Relaxed structures from a DFT study of the reaction O-SiH2Me* + H2O → O-SiHMe(OH)* + H2 (co-reactant's ligand exchange; following O-H* + SiH3Me → O-SiH2Me* + H2; the grafted Si is bonded to one O of the surface) on amorphous SiO2 with 4.1 OH per nm²

They can include metastable forms, forms that only their symmetry keeps from distorting, and reference structures, such as a clean host or a free molecule. Many lattices were held, and may come from another functional. Learned potentials proposed many of the starting structures, and made any amorphous part.

A slab (1 C, 16 H, 60 O and 30 Si atoms), relaxed in r2SCAN+rVV10 with the first 34 atoms held:
107
Lattice="12.0481 0 0 -0.1842 12.0409 0 0 0 25" pbc="T T F"
H 6.495 8.504 6
H 1.397 2.37 6.221
H 5.891 4.253 6.189
H 11.44 11.547 6.235
O 0.269 11.591 6.618
O 0.771 2.226 6.933
O 8.161 3.645 7.092
H 10.633 4.226 7.212
Si 6.606 3.958 7.436
Si 6.571 8.685 7.449
Si 0.771 0.764 7.654
O 7.192 10.182 7.744
H 2.94 4.14 7.884
Si 9.444 3.98 8.027
O 5.941 2.668 8.148
O 7.549 7.546 8.092
O 5.076 8.57 8.086
O 2.237 0.405 8.21
O 6.488 5.182 8.481
O 9.145 0.083 8.704
O 11.695 0.874 8.784
O 9.067 5.368 8.81
O 3.884 10.753 8.875
O 9.703 2.679 8.951
Si 7.654 6.183 8.968
Si 7.948 10.878 9.001
Si 3.326 0.06 9.347
Si 10.2 1.178 9.301
Si 4.285 9.267 9.312
O 8.806 9.659 9.647
O 2.968 8.441 9.835
O 6.863 11.426 10.101
O 5.329 9.28 10.562
O 2.308 11.819 10.685
Si 3.019 4.294 9.33
O 3.007 5.891 9.459
O 4.47 1.166 9.662
Si 5.368 2.515 9.671
O 4.391 3.752 9.989
O 1.817 3.585 10.159
O 7.322 6.416 10.537
Si 2.851 7.019 10.573
O 6.53 2.618 10.812
O 10.356 1.095 10.902
Si 9.197 9.473 11.215
O 1.408 6.785 11.281
O 11.733 3.282 11.547
O 10.684 9.999 11.498
O 4.136 7.026 11.577
Si 1.302 3.311 11.673
O 9.007 7.957 11.709
Si 7.11 11.491 11.706
O 9.044 3.185 11.763
Si 10.453 2.369 11.907
Si 4.964 8.399 11.91
O 7.975 0.86 12.038
Si 7.615 2.433 12.01
Si 7.66 7.082 11.965
Si 2.012 0.279 12.141
O 8.177 10.357 12.104
O 1.948 1.914 12.232
O 0.336 11.784 12.386
O 6.411 7.999 12.487
O 1.697 4.571 12.652
Si 1.182 6.121 12.75
O 5.864 11.331 12.725
Si 11.424 10.572 12.815
O 3.97 9.254 12.851
O 7.946 6.055 13.173
O 2.772 11.623 13.266
O 10.724 1.836 13.399
O 11.718 6.133 13.356
O 0.227 9.312 13.366
O 7.147 2.764 13.522
O 1.968 7.175 13.719
O 10.36 11.224 13.877
Si 3.377 10.275 13.958
Si 1.172 8.454 14.373
Si 5.958 11.29 14.379
Si 10.314 0.699 14.472
H 8.029 10.438 14.52
Si 8.236 6.482 14.731
O 8.767 0.956 14.831
Si 11.191 6.608 14.842
O 9.705 7.206 14.752
Si 7.399 1.865 14.882
O 2.283 9.504 14.884
O 7.139 10.273 14.857
O 4.577 10.687 14.939
O 6.24 0.741 14.951
H 7.04 8.372 15.128
H 2.388 0.838 15.439
O 7.106 7.429 15.351
O 0.153 7.756 15.428
O 8.342 5.137 15.641
H 0.475 3.061 15.676
O 11.257 0.862 15.761
H 11.744 4.612 15.812
O 11.092 5.326 15.844
H 9.252 4.972 15.946
H 7.543 3.726 16.063
O 7.316 2.78 16.183
C 2.002 0.943 16.456
Si 0.363 1.79 16.464
H 1.75 11.987 16.901
H 2.735 1.519 17.028
H 11.953 2.138 17.826

A slab (1 C, 16 H, 60 O and 30 Si atoms), relaxed in r2SCAN+rVV10 with the first 34 atoms held:
107
Lattice="12.0481 0 0 -0.1842 12.0409 0 0 0 25" pbc="T T F"
H 6.495 8.504 6
H 1.397 2.37 6.221
H 5.891 4.253 6.189
H 11.44 11.547 6.235
O 0.269 11.591 6.618
O 0.771 2.226 6.933
O 8.161 3.645 7.092
H 10.633 4.226 7.212
Si 6.606 3.958 7.436
Si 6.571 8.685 7.449
Si 0.771 0.764 7.654
O 7.192 10.182 7.744
H 2.94 4.14 7.884
Si 9.444 3.98 8.027
O 5.941 2.668 8.148
O 7.549 7.546 8.092
O 5.076 8.57 8.086
O 2.237 0.405 8.21
O 6.488 5.182 8.481
O 9.145 0.083 8.704
O 11.695 0.874 8.784
O 9.067 5.368 8.81
O 3.884 10.753 8.875
O 9.703 2.679 8.951
Si 7.654 6.183 8.968
Si 7.948 10.878 9.001
Si 3.326 0.06 9.347
Si 10.2 1.178 9.301
Si 4.285 9.267 9.312
O 8.806 9.659 9.647
O 2.968 8.441 9.835
O 6.863 11.426 10.101
O 5.329 9.28 10.562
O 2.308 11.819 10.685
Si 3.019 4.294 9.33
O 3.006 5.891 9.458
O 4.469 1.166 9.662
Si 5.368 2.516 9.671
O 4.391 3.753 9.989
O 1.817 3.584 10.159
O 7.322 6.416 10.537
Si 2.851 7.019 10.572
O 6.529 2.618 10.814
O 10.355 1.094 10.901
Si 9.197 9.472 11.215
O 1.408 6.786 11.28
O 11.733 3.281 11.546
O 10.683 9.999 11.499
O 4.136 7.026 11.576
Si 1.302 3.31 11.672
O 9.007 7.957 11.71
Si 7.11 11.491 11.706
O 9.044 3.185 11.76
Si 10.452 2.369 11.906
Si 4.964 8.399 11.91
O 7.974 0.86 12.039
Si 7.615 2.433 12.01
Si 7.66 7.082 11.966
Si 2.011 0.279 12.141
O 8.177 10.357 12.104
O 1.948 1.914 12.232
O 0.336 11.785 12.385
O 6.411 7.998 12.487
O 1.696 4.571 12.65
Si 1.181 6.122 12.748
O 5.864 11.33 12.726
Si 11.424 10.572 12.815
O 3.971 9.253 12.851
O 7.946 6.054 13.173
O 2.771 11.622 13.266
O 10.72 1.837 13.398
O 11.717 6.136 13.353
O 0.228 9.312 13.365
O 7.153 2.764 13.525
O 1.968 7.175 13.718
O 10.361 11.224 13.878
Si 3.376 10.274 13.957
Si 1.172 8.453 14.373
Si 5.958 11.289 14.38
Si 10.317 0.699 14.473
H 8.032 10.449 14.549
Si 8.236 6.48 14.731
O 8.77 0.952 14.838
Si 11.192 6.606 14.841
O 9.705 7.203 14.755
O 6.242 0.74 14.95
Si 7.402 1.863 14.884
O 2.283 9.503 14.885
O 7.135 10.271 14.861
O 4.576 10.688 14.938
H 7.039 8.368 15.128
H 2.391 0.769 15.436
O 7.106 7.426 15.353
O 0.152 7.755 15.428
H 0.513 3.043 15.618
O 8.342 5.133 15.64
O 11.267 0.864 15.756
H 11.754 4.612 15.801
O 11.097 5.32 15.839
H 9.253 4.966 15.943
H 7.543 3.723 16.067
O 7.317 2.777 16.186
Si 0.388 1.793 16.437
C 2.016 0.923 16.451
H 1.754 11.988 16.939
H 2.762 1.513 16.992
H 11.984 2.18 17.79

A slab (1 C, 16 H, 60 O and 30 Si atoms), relaxed in r2SCAN+rVV10 with the first 34 atoms held:
107
Lattice="12.0481 0 0 -0.1842 12.0409 0 0 0 25" pbc="T T F"
H 6.495 8.504 6
H 1.397 2.37 6.221
H 5.891 4.253 6.189
H 11.44 11.547 6.235
O 0.269 11.591 6.618
O 0.771 2.226 6.933
O 8.161 3.645 7.092
H 10.633 4.226 7.212
Si 6.606 3.958 7.436
Si 6.571 8.685 7.449
Si 0.771 0.764 7.654
O 7.192 10.182 7.744
H 2.94 4.14 7.884
Si 9.444 3.98 8.027
O 5.941 2.668 8.148
O 7.549 7.546 8.092
O 5.076 8.57 8.086
O 2.237 0.405 8.21
O 6.488 5.182 8.481
O 9.145 0.083 8.704
O 11.695 0.874 8.784
O 9.067 5.368 8.81
O 3.884 10.753 8.875
O 9.703 2.679 8.951
Si 7.654 6.183 8.968
Si 7.948 10.878 9.001
Si 3.326 0.06 9.347
Si 10.2 1.178 9.301
Si 4.285 9.267 9.312
O 8.806 9.659 9.647
O 2.968 8.441 9.835
O 6.863 11.426 10.101
O 5.329 9.28 10.562
O 2.308 11.819 10.685
Si 3.017 4.298 9.327
O 3.018 5.895 9.454
O 4.472 1.164 9.66
Si 5.366 2.515 9.671
O 4.384 3.748 9.99
O 1.804 3.604 10.151
O 7.322 6.419 10.537
Si 2.855 7.019 10.57
O 6.526 2.621 10.814
O 10.355 1.096 10.902
Si 9.198 9.474 11.215
O 1.41 6.782 11.276
O 10.685 10.002 11.497
O 11.731 3.283 11.551
O 4.136 7.027 11.578
Si 1.3 3.315 11.666
O 9.007 7.959 11.712
Si 7.109 11.491 11.706
O 9.04 3.187 11.76
Si 10.449 2.371 11.907
Si 4.963 8.401 11.911
O 7.97 0.861 12.039
Si 7.612 2.435 12.011
Si 7.659 7.084 11.965
Si 2.014 0.285 12.141
O 8.179 10.359 12.104
O 1.956 1.919 12.204
O 0.338 11.789 12.388
O 6.41 8 12.489
O 1.698 4.571 12.651
Si 1.186 6.122 12.746
O 5.864 11.326 12.727
O 3.966 9.257 12.848
Si 11.423 10.578 12.813
O 7.946 6.053 13.17
O 2.771 11.63 13.269
O 10.709 1.838 13.401
O 11.724 6.136 13.358
O 0.221 9.315 13.368
O 7.147 2.764 13.525
O 1.972 7.18 13.712
O 10.359 11.227 13.876
Si 3.376 10.28 13.954
Si 1.174 8.456 14.368
Si 5.957 11.286 14.38
Si 10.303 0.701 14.475
H 8.032 10.454 14.555
Si 8.241 6.471 14.729
O 8.755 0.943 14.836
Si 11.202 6.604 14.846
O 9.712 7.187 14.754
O 6.23 0.738 14.949
H 1.387 1.84 14.913
Si 7.391 1.86 14.883
O 2.279 9.511 14.882
O 7.136 10.27 14.863
O 4.576 10.681 14.939
H 7.046 8.362 15.126
O 7.116 7.421 15.356
O 0.163 7.753 15.43
O 8.342 5.122 15.635
O 11.235 0.88 15.772
H 9.247 4.946 15.944
O 11.1 5.323 15.851
H 11.841 4.733 16.023
H 7.533 3.717 16.067
Si 0.63 1.568 16.161
O 7.305 2.772 16.187
H 0.352 2.886 16.805
H 1.559 11.526 16.818
C 1.57 0.456 17.292
H 2.547 0.888 17.53
H 1.033 0.287 18.229

A slab (1 C, 16 H, 60 O and 30 Si atoms), relaxed in r2SCAN+rVV10 with the first 34 atoms held:
107
Lattice="12.0481 0 0 -0.1842 12.0409 0 0 0 25" pbc="T T F"
H 6.495 8.504 6
H 1.397 2.37 6.221
H 5.891 4.253 6.189
H 11.44 11.547 6.236
O 0.269 11.59 6.618
O 0.771 2.226 6.933
O 8.161 3.645 7.092
H 10.634 4.226 7.212
Si 6.606 3.958 7.436
Si 6.571 8.685 7.449
Si 0.771 0.764 7.654
O 7.192 10.182 7.744
H 2.94 4.14 7.884
Si 9.444 3.98 8.027
O 5.941 2.668 8.148
O 7.549 7.546 8.092
O 5.076 8.57 8.086
O 2.237 0.405 8.21
O 6.488 5.182 8.481
O 9.145 0.083 8.704
O 11.695 0.874 8.784
O 9.067 5.368 8.81
O 3.884 10.753 8.875
O 9.703 2.679 8.951
Si 7.654 6.183 8.968
Si 7.948 10.878 9
Si 3.326 0.06 9.346
Si 10.2 1.178 9.301
Si 4.285 9.267 9.312
O 8.806 9.659 9.647
O 2.968 8.441 9.835
O 6.863 11.426 10.101
O 5.329 9.28 10.562
O 2.308 11.819 10.685
Si 3.018 4.293 9.33
O 3.005 5.89 9.458
O 4.47 1.166 9.662
Si 5.368 2.516 9.671
O 4.39 3.752 9.989
O 1.816 3.582 10.158
O 7.324 6.417 10.537
Si 2.851 7.019 10.572
O 6.53 2.62 10.812
O 10.357 1.095 10.902
Si 9.198 9.473 11.215
O 1.407 6.784 11.279
O 11.734 3.282 11.55
O 10.684 9.999 11.499
O 4.137 7.024 11.575
Si 1.302 3.309 11.673
O 9.008 7.958 11.71
Si 7.11 11.491 11.706
O 9.044 3.185 11.765
Si 10.453 2.368 11.909
Si 4.964 8.397 11.909
O 7.974 0.861 12.036
Si 7.614 2.433 12.009
Si 7.661 7.082 11.965
Si 2.013 0.277 12.142
O 8.178 10.358 12.104
O 1.948 1.912 12.232
O 0.338 11.781 12.389
O 6.412 7.997 12.487
O 1.699 4.57 12.649
Si 1.182 6.12 12.748
O 5.865 11.33 12.727
Si 11.423 10.57 12.816
O 3.971 9.252 12.85
O 7.949 6.054 13.172
O 2.775 11.621 13.265
O 10.723 1.834 13.401
O 11.719 6.131 13.355
O 0.222 9.308 13.369
O 7.145 2.763 13.522
O 1.969 7.174 13.717
O 10.36 11.223 13.878
Si 3.377 10.272 13.957
Si 1.172 8.451 14.373
Si 5.958 11.288 14.381
Si 10.31 0.697 14.473
H 8.033 10.452 14.549
Si 8.239 6.478 14.731
O 8.76 0.948 14.826
Si 11.196 6.6 14.843
O 9.709 7.198 14.757
Si 7.396 1.862 14.881
O 2.281 9.503 14.883
O 7.137 10.272 14.862
O 4.577 10.683 14.939
O 6.235 0.74 14.952
H 7.043 8.368 15.127
O 7.11 7.426 15.352
O 0.157 7.748 15.43
H 2.367 0.733 15.458
O 8.343 5.131 15.64
H 0.524 3.022 15.7
O 11.242 0.861 15.769
H 11.763 4.613 15.82
O 11.098 5.315 15.841
H 9.253 4.961 15.943
H 7.546 3.722 16.062
O 7.318 2.777 16.182
C 1.981 0.844 16.474
Si 0.374 1.751 16.481
H 1.688 11.889 16.911
H 2.734 1.387 17.054
H 11.969 2.105 17.843
